Calculated properties

According to r2SCAN, VRh4Ge2 [R-3m] has a mean Bader charge (V) of 1.25 e, a mean Bader charge (Rh) of -0.50 e and a mean Bader charge (Ge) of 0.37 e.

At the r2SCAN+rVV10 level, K2AuAlCl6 [C2] shows a field gradient Vzz (Au) of -42.3 ×10²¹ V/m² and a field gradient's asymmetry (Au) of 0.00.

According to r2SCAN, 197Au Mössbauer spectroscopy of Ti2NbAuC [P4/mmm] has a quadrupole splitting (Au) of 0.66 mm/s, a field gradient Vzz (Au) of 6.21 ×10²¹ V/m² and a field gradient's asymmetry (Au) of 0.00.

According to r2SCAN+rVV10 shifted to the HSE06 gap, CeOI [P4/nmm] has an onset of direct absorption at 1 per μm of 3.57 eV, a computed onset above band gap of 0.30 eV, an onset of direct absorption at 10 per μm of 6.21 eV, a direct absorption at 589 nm of 0.00 per μm and an efficiency of an ideal solar cell 0.5 μm thick by direct absorption of 1.1 %.

At the r2SCAN+SOC level, Ti2Ni9Ru [P4/mmm] shows an orbital moments (spins along c, Ru) of 0.079 μB and an orbital moments (spins along a, Ru) of 0.072 μB.

At the r2SCAN level, Sr2AgAu6Si [C2/m] shows a field gradient's asymmetry (Si) of 0.31.

At the r2SCAN level, Y3NiPt2Pb3 [P-62m] shows a field gradient Vzz (Pt) of 22.4 ×10²¹ V/m² and a field gradient's asymmetry (Pt) of 0.00.

According to r2SCAN with HSE06 band edges, Ho on Cd2SeTe(001) (remark: this method failed a lab check: a barrier's change between two contacts on one III–V crystal; this method failed a lab check: a barrier's change between two nitrides or other such compounds on Si or Ge; 4f levels left out) has an electron barrier of -0.41 eV and a hole barrier of 1.51 eV.

According to r2SCAN+rVV10, 197Au Mössbauer spectroscopy of AuAsSe [P21/c] has a quadrupole splitting (Au) of 3.44 mm/s, a field gradient Vzz (Au) of 30.9 ×10²¹ V/m² and a field gradient's asymmetry (Au) of 0.54.

At the r2SCAN level, ordered Hf0.5Zr0.5Ir2Zn [P4/mmm] shows a field gradient Vzz (Hf) of -0.25 ×10²¹ V/m², a quadrupole coupling size (Hf) of 20.2 MHz and a highest NQR line (Hf) of 4.32 MHz.

According to r2SCAN, HgVAsO6 [P312] has a field gradient Vzz (As) of 0.074 ×10²¹ V/m², a quadrupole coupling size (As) of 0.558 MHz and a highest NQR line (As) of 0.279 MHz.

At the r2SCAN+SOC level, Sc8FeAl2 [C2/m] shows an orbital moments (spins along [−0.10 0 1], Fe) of 0.035 μB and an orbital moments (spins along b, Fe) of 0.033 μB.

According to r2SCAN, Fe5Pt [Cmmm] has a field gradient Vzz (Pt) of 12.5 ×10²¹ V/m² and a field gradient's asymmetry (Pt) of 0.22.

According to r2SCAN+rVV10, F-43m AlP(100) on Pnma TaVO5(100) has a work of separation of 0.99 J/m².

According to r2SCAN, IrPt2B2 [C2/m] has a field gradient Vzz (Ir) of -2.85 ×10²¹ V/m², a field gradient's asymmetry (Ir) of 0.20, a quadrupole coupling size (Ir) of 56.2 MHz and a highest NQR line (Ir) of 28.3 MHz.

At the r2SCAN with HSE06 band edges level, N replacing O in Ruddlesden-Popper SrLa2Al2O7 (4e site at (0, 0, 0.3), most favorable growth conditions for the defect) shows a formation energy with Fermi level at valence band top (charge +2) of -0.02 eV.